Task: estimate the DFT (LDA) result for Ag$_{3}$Cu$_{2}$NiSn$_{2}$ (Pmm2, no. 25) (-0.5% biaxial strain parallel to (010)).
Answer: volume 15.4 Å³ per atom

Q: What does DFT-PBEsol give for B2NP (R3m) (+1.6% uniaxial strain along [0001])?
A: The volume is 8.8 Å³ per atom.

Task: estimate the MACE-MPA-0 (machine-learned potential) result for CuZnO2 (P3m1).
Answer: volume 12.0 Å³ per atom

Task: estimate the PET-OMat-S (machine-learned potential) result for Ru$_{2}$CoNiSi$_{8}$ (P2/m, no. 10) (external pressure of 1.5 GPa).
Answer: volume 14.0 Å³ per atom